Q: What does r²SCAN give for triclinic Ba3Fe3N5 [P-1, No. 2]?
A: The net moment is 0.0 μB/atom.

Task: estimate the r²SCAN+rVV10 result for tetragonal LiSn2Te3 [P4/mmm, No. 123].
Answer: net moment 0.0 μB/atom

Q: What does r²SCAN give for orthorhombic As2Ni6P4Sr3 [Immm, No. 71]?
A: The net moment is 0.0 μB/atom.

Task: estimate the r²SCAN+U result for Mn2WO6 [P42/mnm].
Answer: net moment 0.0 μB/atom